DFT results

With r²SCAN+rVV10, we obtain for Rb4NaTl3Br8 (R-3m, no. 166) a hole effective mass mh* in the (001) plane of 2.6 m_0 and a c-axis hole effective mass of 5.4 m_0.